Calculated properties

We ran HSE on Os_Ga in hexagonal GaN (charge 0, spin 1/2, about Cs symmetry, nucleus: Ga with 4 N at 1.92 to 1.95 Å, 3.36 Å from the atom with the most spin, mean of 2 alike) and found that its ⁶⁹Ga nuclear quadrupole coupling eQV_zz/h is -4.08 MHz, its EFG asymmetry parameter η is 0.49, its N↑ − N↓ in the atom's Voronoi cell is 0.017 electrons, its site-projected net spin of s character (PAW sphere) is 0.006 electrons, its p-orbital spin population in the atom's PAW sphere is 0.006 electrons and its atomic d spin population ρd (PAW sphere) is 0.004 electrons.